Computed values

Q: What does hybrid DFT (HSE06) give for SnTiPbSrO6 (space group R3m) (remark: doubtful: it includes the strain energy of another functional's geometry)?
A: The ΔE_mix vs. R3m Pb2TiSnO6 and R3m Sr2TiSnO6 is 4.480 meV/atom.